Calculated properties

* InGaZnO4 in the amorphous state, In atom (with a share of the trapped electrons; neighbours O at 2.04, 2.12, 2.16, 2.29 and 2.52 Å; nearest metal In at 2.85 Å; 4.98 Å from the defect) at interstitial H (charge -1; as a hydroxyl; nearest metals Ga at 2.7 Å, In at 2.8 Å, In at 2.8 Å, Zn at 2.9 Å and In at 2.9 Å): LAK ΔSCF on r2SCAN geometries (remark: not checked against measurements; a learned potential made the glass; it may ionize in a larger cell; metals trap two of the electrons, and in HSE06 such forms are almost never as stable as charge +1; without the cell's charged background, about 0.2 eV higher per unit of positive charge) core-level In 3d binding-energy shift (relative to its element's mean in the defect-free film) -0.76 eV